| Crystal | System | Method | Remark | Result |
|---|---|---|---|---|
| amorphous In-Ga-Zn oxide (In:Ga:Zn = 1:3:2) | O atom (neighbours Ga at 1.98 Å (which has 5 O), Zn at 1.98 Å (4 O), Ga at 2.02 Å (3 O), Zn at 2.05 Å (4 O); 3.27 Å from the defect) at an O vacancy holding one H (charge -1; as H on metal; the missing O was bonded to 1 In, 1 Ga and 2 Zn; nearest metals Zn at 1.4 Å, Ga at 1.6 Å, Zn at 2.3 Å, In at 2.4 Å and Ga at 3.4 Å) | HSE06 on r²SCAN geometries | such values missed their lab check; a learned potential made the glass; it may ionize in a larger cell; metals trap two of the electrons, and in HSE06 such forms are almost never as stable as charge +1 | electric quadrupole coupling constant C_Q of the O-17 nucleus -2.07 MHz; electric-field-gradient (EFG) asymmetry η 0.51 |
| amorphous InGaZnO₄ quenched at 270 K/ps | O atom (neighbours Ga at 1.92 Å (which has 4 O), Zn at 2.03 Å (4 O), Zn at 2.07 Å (3 O), In at 2.12 Å (5 O); 2.48 Å from the defect) at an O vacancy (charge 0; the missing O was bonded to 2 In and 1 Zn; nearest metals Zn at 1.7 Å, In at 1.9 Å, In at 2.4 Å, Zn at 2.9 Å and Zn at 3.1 Å) | r²SCAN | such values missed their lab check; a learned potential made the glass | electric quadrupole coupling constant C_Q of the O-17 nucleus -2.66 MHz; electric-field-gradient (EFG) asymmetry η 0.57 |
| amorphous In-Zn oxide (In:Zn = 1:3) | O atom (bonded to 2 In and 2 Zn at 1.98 to 2.17 Å), defect-free, quenched sample 4 | LAK on r²SCAN geometries | such values missed their lab check; a learned potential made the glass | electric quadrupole coupling constant C_Q of the O-17 nucleus -1.12 MHz |
| amorphous 2:1:2 indium-gallium-zinc oxide | O atom (bonded to 1 In, 1 Ga and 1 Zn; 3.28 Å from the defect) at an O vacancy holding one H (charge +1; as H on metal; the missing O was bonded to 3 In and 1 Ga; nearest metals Ga at 1.8 Å, In at 2.4 Å, In at 2.5 Å, In at 2.5 Å and Ga at 3.6 Å) | LAK on r²SCAN geometries | such values missed their lab check; a learned potential made the glass | electric quadrupole coupling constant C_Q of the O-17 nucleus 4.02 MHz |
| amorphous In-Ga-Zn oxide (In:Ga:Zn = 5:1:6) | O atom (bonded to 3 In and 1 Zn; 3.23 Å from the defect) at interstitial H (charge -1; as a hydroxyl; nearest metals In at 2.6 Å, In at 2.7 Å, In at 2.7 Å, Zn at 2.8 Å and Ga at 2.9 Å) | HSE06 on r²SCAN geometries | such values missed their lab check; a learned potential made the glass; metals trap two of the electrons, and in HSE06 such forms are almost never as stable as charge +1; includes a lasting rearrangement of the glass | electric quadrupole coupling constant C_Q of the O-17 nucleus -2.72 MHz |
| amorphous In-Ga-Zn oxide (In:Ga:Zn = 4:1:1) | O atom (bonded to 3 In and 1 Zn at 2.07 to 2.20 Å), defect-free, quenched sample 4 | HSE06 on r²SCAN geometries | such values missed their lab check; a learned potential made the glass | electric quadrupole coupling constant C_Q of the O-17 nucleus -2.75 MHz |
| amorphous 3:1:2 indium-gallium-zinc oxide | O atom (bonded to 1 In, 1 Ga and 2 Zn; 3.18 Å from the defect) at interstitial H (charge -1; as H on metal; nearest metals In at 1.8 Å, Ga at 2.2 Å, Zn at 2.3 Å, In at 3.1 Å and In at 3.3 Å) | HSE06 on r²SCAN geometries | such values missed their lab check; a learned potential made the glass; usually not the lowest form at this charge | electric quadrupole coupling constant C_Q of the O-17 nucleus 2.60 MHz |
| amorphous 2:3:1 indium-gallium-zinc oxide | O atom (bonded to 1 In and 2 Ga; 3.42 Å from the defect) at interstitial H (charge +1; as a hydroxyl; nearest metals Ga at 2.4 Å, In at 2.6 Å, In at 2.9 Å, Zn at 3.0 Å and Ga at 3.1 Å) | HSE06 on r²SCAN geometries | such values missed their lab check; a learned potential made the glass; includes a lasting rearrangement of the glass | electric quadrupole coupling constant C_Q of the O-17 nucleus 6.63 MHz |